Calculated properties

## YWN3 in Ama2, (100) surface, 5.6 Å film
HSEsol results
ionization energy: 4.9 eV

## BiIn$_2$Te in Cmcm, no. 63, (0 0 1) slab, 12.3 Å film
HSE results
ionization energy: 4.3 eV

## SeTeW in Pmmn, no. 59, 2D sheet, 1 layer
HISS results
ionization energy: 5.3 eV

## OSZn$_2$ in I-42d, no. 122, (1 1 0) slab, 8.7 Å film
r²SCAN results
ionization energy: 6.2 eV

## MgCd2S2Se in Imm2, (100) surface, 10.4 Å film
PBEsol+D3 results
ionization energy: 6.1 eV

## Cs$_2$F$_4$H$_2$Si in C2/m, no. 12, (0 1 0) slab, 11.8 Å film
GGA-PBEsol results
ionization energy: 5.6 eV

## ordered Cd$_{0.75}$Zn$_{0.25}$S$_{0.5}$Se$_{0.5}$ in Amm2, no. 38, (0 1 0) slab, 5.3 Å film
GGA-PBEsol results
ionization energy: 4.9 eV

## H$_2$ILa in P-3m1, no. 164, 2D sheet, 2 layers
HSE06+D3 results
ionization energy: 6.5 eV

## lithium niobate-type magnesium titanium trioxide, (11-20) slab, 7.6 Å film
r²SCAN results
ionization energy: 7.3 eV

## AgGaO$_4$Zn$_2$ in I-42m, no. 121, (1 0 0) slab, 4.8 Å film
GGA-PBEsol results
ionization energy: 6.6 eV

## cadmium carbodiimide in R-3m, no. 166, (11-20) slab, 12.3 Å film
DFT-LDA results
ionization energy: 5.3 eV

## Hf3ZrTiSe10, sheet
vdW-DF-cx results
ionization energy: 5.7 eV

## Cu2InAlSe4 in I-42m, (100) surface, 5.7 Å film
GGA-PBEsol results
ionization energy: 5.0 eV

## GaAlSeS in P3m1, sheet, 2 layers
HSE06+D3 results
remark: doubtful
ionization energy: 5.5 eV

## rubidium calcium trifluoride in P4/mbm, no. 127, (1 0 1) slab, 14.5 Å film
SCAN+rVV10 results
ionization energy: 7.8 eV

## lutetium lithium fluoride in I4$_1$/a, no. 88, (0 0 1) slab, 10.5 Å film
HISS+SOC results
ionization energy: 11.2 eV